DFT results

Q: What does r2SCAN meta-GGA give for L21 ScCo2Sn?
A: The real relative permittivity (n² − k²) at 633 nm is 11 and the imaginary part of the dielectric constant at a wavelength of 633 nm is 17.

Task: estimate the r2SCAN+rVV10 result for Sr4Bi11 (P-1).
Answer: E_f -0.47 eV/atom